Within r²SCAN, hexagonal NbNaS2 (P63/mmc, hexagonal) is found to have an E_form of -1.4 eV/atom.
Within r²SCAN, monoclinic Bi3Pt2Sb (P21, monoclinic) is found to have a theoretical density of 12.55 g/cc, an energy above the lowest-energy combination of other phases of 18 meV per atom, an energy of cohesion of 3.78 eV/atom and a DOS at EF of 0.25 per eV per atom.
Within G0W0 from r2SCAN (with r2SCAN's spin-orbit coupling added), orthorhombic silicon monotelluride (Cmc21, orthorhombic) is found to have a calculated smallest direct gap from G0W0 with spin-orbit coupling of 1.35 eV and a calculated offset of the smallest direct gap above the band gap in G0W0 with SOC of 0.17 eV.
tetragonal In3Pd12Ta (P4/mmm, tetragonal) was studied in r²SCAN, where its bulk elastic modulus equals 171 GPa.
Within r2SCANh, tetragonal GaMnSi (I4/mmm, tetragonal) is found to have a calculated VBM–CBM gap of 0.0 eV.
The (111) face of fluorite-type cobalt disilicide (spin-unpolarized) was studied in r2SCAN+rVV10, where its E_vac − EF equals 5.3 eV. In the lab, CoSi2 (Fm-3m) shows a work function of 4.4 eV.
C5A3 (C5A3) was studied in an estimate of Ce³⁺'s light (r2SCAN+U ΔSCF and a learned potential's force constants), where its estimated Ce³⁺ Stokes shift equals 0.42 eV and its est. emission FWHM per band (Ce³⁺ doublet, 300 K) equals 261 meV.
Within r²SCAN, cubic ordered Mg0.75Zn0.25O (P-43m, cubic) is found to have a rigidity modulus of 48 GPa and an E of 129 GPa.